Calculated properties

Calculations on a neutral Ca-on-Pb antisite defect (CaPb) (site 2 of 2) in CaPb4S5 (space group Immm) (30-site supercell, all Δμ = 0 relative to the elemental phases) with DFT-PBEsol yield a defect formation energy of -3.20 eV. With DFT-HSE06, we obtain for ZnTe (space group Pmmn) an energy of formation of -0.52 eV per atom. As measured, ZnTe (F-43m) has a formation enthalpy of -28.1 kcal/mol (298 K). With HISS, we obtain for the (110) surface of HfTi4C5 (space group C2/m) (8.8 Å film) (remark: doubtful: it includes the strain energy of another functional's geometry) a surface energy of 3.92 J/m². With DFT-HSE06, we obtain for a slab cut parallel to the (110) plane of Sc2NiAl (around 9 Å in thickness) (remark: doubtful: this k-mesh is coarse for a metal) a work function of 3.70 eV. With DFT-PBEsol, we obtain for the (11-20) CdZn3Te4 surface (space group R3m) (8.7 Å thick) an electron affinity of 3.52 eV. With DFT-r2SCAN, we obtain for a slab cut parallel to the (010) plane of PdNi2P (thickness: approx. 8 Å, indexing: ordered cell, substitution: Li for outermost Pd) a density of states within about 0.2 eV of the Fermi level of 0.430 states/eV per atom. With EAM (force field), we obtain for the (0001) Ti4Al3 surface (space group P6_3/m) (6.7 Å thick) a surface energy of 1.07 J/m². Calculations on the (100) HfRh2Al5 surface (space group I4/mmm) (10.1 Å thick) with DFT-PBEsol yield a density of states within about 0.2 eV of the Fermi level of 0.561 states/eV per atom. With r²SCAN+rVV10, we obtain for a Na-on-Ru substitution (NaRu) in RuAl2 (space group I4/mmm) (1 in every 9 substituted) a substitution energy of 4.51 eV. With DFT-r2SCAN, we obtain for a neutral W-on-Si antisite defect (WSi) (site 1 of 2) in WTi2Si2C5 (space group R3m) (40 atoms per supercell) a mean outward shift of the defect site's first shell of neighbours of 0.049 Å and a largest shift of a host atom of 0.086 Å. Calculations on ZrAuAl (space group F-43m) with DFT-HSE06 yield a shear modulus (Hill average) of 62.75 GPa, a Young's modulus (Hill average) of 161.9 GPa, an elastic constant C11 of 196.6 GPa, an elastic constant C12 of 94.20 GPa, an elastic constant C44 of 71.87 GPa and a Poisson's ratio (Hill average) of 0.290. Calculations on the (110) TlCuHfS3 surface (space group Cmcm) (10.6 Å thick) with DFT-PBEsol yield a surface energy of 0.58 J/m².